Calculated properties

Calculations on an interstitial Mn impurity in hydrogenated silicon nitride dielectric (amorphous SiN:H, [H] = 20 at.%) (q = +3, ensemble mean over amorphous models, lowest-energy site in each) with r2SCAN meta-GGA (remark: this method missed its lab check; the glass is a bond-switching model; the guest binds to a flaw of the glass in some cells) yield a nearest-neighbour distance from Mn of 1.86 Å.